Task: estimate the DFT (r2SCAN) result for Ag1 Ge1 In1 Se4 [No. 82].
Answer: a-axis lattice constant 5.832 Å and lattice parameter c 10.99 Å

Task: estimate the r²SCAN+rVV10 result for a (110) slab of Fe1 Pt1 Sb2 Ti2 [No. 122] (t_film = 4.3 Å).
Answer: γ_surf 1.81 J/m²

Task: estimate the TASK result for Au substituting for Zn in ZnN6 [C2] (12.5% Au).
Answer: total spin moment per cell 0.998 Bohr magnetons and largest local spin magnetic moment μ_spin 0.413 Bohr magnetons

Task: estimate the DFT (r2SCAN) result for Ir3 Zn2 [No. 166].
Answer: electronic DOS in a window of about ±0.2 eV centered on the Fermi energy 0.555 states/eV per atom